When V substituting for Ta in Ta2SnO6 in C2/c (1 in 8) is calculated with r2SCAN, the calculated maximum gap around the Fermi energy is 1.204 eV and the calculated ε(lowest unoccupied) − ε(highest occupied) is 1.204 eV. We ran r2SCAN on an Al substitutional on Pb (Al(Pb)) in La2Pd2Pb in P4/mbm, #127 (1 in 6) and found that its substitutional energy is 0.53 eV.